When NbTaSi2C4 (space group No. 156) (ordered, space group P3m1, 40% unlike pairs) is calculated with GGA-PBEsol, the N(E) within ~0.4 eV of EF is 0.368 states/eV per atom.